{"formula": "CuPt-ordered In0.5Al0.5P", "xc": "PBEsol on HSE06 bands + SOC", "remark": "doubtful", "mobility of holes in the c direction at 300 K [cm² V⁻¹ s⁻¹]": 60.35}
{"formula": "WSSe", "sg": "P-3m1", "xc": "PBEsol on HSE06 bands + SOC", "remark": "doubtful", "mobility of holes in the c direction at 300 K [cm² V⁻¹ s⁻¹]": 166.7, "hole mobility perpendicular to the strained plane at 300 K [cm² V⁻¹ s⁻¹]": 166.7}
{"formula": "hexagonal molybdenum ditelluride", "xc": "PBEsol on HSE06 bands + SOC", "mobility of holes in the c direction at 300 K [cm² V⁻¹ s⁻¹]": 50.42, "μ_p (∥ stress, 300 K) [cm² V⁻¹ s⁻¹]": 115.9, "mean transverse hole mobility μ_h (⊥ loading axis, T = 300 K) [cm² V⁻¹ s⁻¹]": 83.16}
{"formula": "SnSi5", "sg": "I-4m2, tetragonal", "xc": "PBEsol on HSE06 bands + SOC", "remark": "doubtful", "mobility of holes in the c direction at 300 K [cm² V⁻¹ s⁻¹]": 3886, "μ_p (∥ stress, 300 K) [cm² V⁻¹ s⁻¹]": 3886}
{"formula": "GeSi2", "sg": "P3m1, trigonal", "xc": "PBEsol on HSE06 bands + SOC", "mobility of holes in the c direction at 300 K [cm² V⁻¹ s⁻¹]": 1019, "μ_p (∥ stress, 300 K) [cm² V⁻¹ s⁻¹]": 1019}
{"formula": "GaAl2BN4", "sg": "I-4, tetragonal", "case": "under an applied pressure of 6 GPa", "xc": "PBEsol on HSE06 bands + SOC", "remark": "doubtful", "mobility of holes in the c direction at 300 K [cm² V⁻¹ s⁻¹]": 80.99}
{"formula": "AlBP2", "sg": "P-4m2, tetragonal", "case": "under an applied pressure of 4 GPa", "xc": "PBEsol on HSE06 bands + SOC", "remark": "doubtful", "mobility of holes in the c direction at 300 K [cm² V⁻¹ s⁻¹]": 490.9}
{"formula": "gallium(III) nitride (GaN)", "sg": "P42/mnm, tetragonal", "xc": "PBEsol on HSE06 bands + SOC", "remark": "doubtful", "mobility of holes in the c direction at 300 K [cm² V⁻¹ s⁻¹]": 47.49, "lab value": "GaN (wurtzite, P63mc): hole mobility = 30 cm²/(V s) (300 K)"}